Computed values

Task: estimate the PBEsol result for a neutral hydrogen interstitial (H(i)) in Mg6SiGe2 (Immm) (36 atoms/cell).
Answer: maximum atomic displacement in the host lattice 0.066 Å

Task: estimate the PBE result for a neutral oxygen-site vacancy (v(O)) (site 4 of 4) in V2FeMnO7 (C2) (33 atoms/cell).
Answer: maximum atomic displacement in the host lattice 0.616 Å